DFT results

At the r2SCAN+rVV10 level, monoclinic Al2BiSe5 (C2/m, No. 12) shows a net magnetic moment of 0.00 μB/atom.